Ba3Pd4Zn4 [I-42m], In on the Zn site (In_Zn), sublattice concentration 1/12 by r2SCAN+D3(BJ)-ATM+SOC → DOS within ~0.4 eV of EF 0.515 states/eV per atom
Ba2IrO4 [I4/mmm] by r²SCAN → DOS within ~0.4 eV of EF 0.448 states/eV per atom
Y5PdAl4 [P4/mmm] by PBEsol → c33 90.06 GPa, c44 53.68 GPa, ν (Hill average) 0.284, vL (polycrystal) 4.966 km/s, shear sound speed (polycrystalline) 2.728 km/s, Debye temperature ΘD from the average sound velocity 321.8 K
Mn3CoSi [P213] by r²SCAN (remark: doubtful) → heat of formation -0.26 eV atom⁻¹
SrZn2Al5 [Immm] by MS-B86bl → DOS within ~0.2 eV of EF 0.246 states/eV per atom
LaYInGa, film with its surfaces parallel to the (110) planes, slab thickness of about 8 Å by HSE06 → workfunction 3.45 eV
Rb2TiF5 [Immm] by PBEsol → volume 18.4 Å³/atom
CaPd2In7 [I4/mmm], (100) surface, 6.9 Å film by HSE06 (remark: doubtful: it includes the strain energy of another functional's geometry) → surface energy 0.76 J/m^2